DFT results

| formula | system | theory | remark | nearest-neighbour distance from the molecule's N to surface H [Å] | Bader net charge of the adsorbate [e] |
|---|---|---|---|---|---|
| amorphous Si3N4 with 4.3 NH2 and 4.3 NH per nm² | pentakis(dimethylamido)tantalum adsorbed, 1.16 nm² cell | r2SCAN+rVV10 | one patch of a glass that a learned potential made; the slab has a lower form | 2.37 | -0.01 |
| a-SiO2 (4.1 OH/nm²) | aniline adsorbed, 1.45 nm² surface unit cell | r2SCAN+rVV10 | one patch of a glass that a learned potential made; the slab has a lower form | 1.73 | 0.11 |